DFT results

formula & symmetry & method & G [GPa] & elastic modulus [GPa] \\
\hline
CuGe₅₃ & No. 216 & r2SCAN meta-GGA & 47 & 115 \\
Mo₂Nb₃Ta₂ & No. 166 & r2SCAN meta-GGA & 49 & 135 \\
CuGeAsTe & R3m & r²SCAN+rVV10 & 21 & 57 \\
NaSnP & P63mc & r²SCAN+rVV10 & 23 & 57 \\